Simulation summary

r2SCAN predicts that copper substituted for silicon at the (011) twin boundary in MnP-structured NiSi (3.01 solute atoms/nm²) (remark: the solute's site lies off the boundary plane) has a shortest Cu-Ni distance of 2.32 Å, a shortest Cu-Si distance of 2.46 Å, a Bader charge of the Cu solute of 0.03 e and an expansion normal to the boundary, relative to the clean one of -0.10 Å.